Computed values

r2SCAN+U+rVV10 run on Fe₃(HPO₄)₂(OH)₅·2H₂O (space group P1) finished: spin-spiral energy gain over the lowest collinear state = 2.2 meV per magnetic atom
PET-MAD corrected by r2SCAN run on Pb₄MgTi₂WO₁₂ (space group I4/mmm) finished: average linear CTE (300–1200 K, MD with a DFT-corrected MLIP) = 12.4 ppm/K, magnitude of the average coefficient of linear thermal expansion between 300 and 1200 K = 12.4 ppm/K